CdTe (F-43m) with Cu on 3.12% of the Cd sites (4.5×10²⁰ cm⁻³), periodic array of neutral dopants, at the undoped r2SCAN+rVV10 lattice, no spin-orbit coupling by LAK on r2SCAN geometries (remark: not checked against measurements) -> mean energy of the minority-spin Cu d level in the valence band (above the valence band edge) -0.25 eV, bottom of the minority-spin Cu d level in the valence band (above the valence band edge) -0.52 eV, top of the minority-spin Cu d level in the valence band (above the valence band edge) -0.130 eV, filling of the minority-spin Cu d level in the valence band 96 %, share on Cu of the minority-spin Cu d level in the valence band 31 %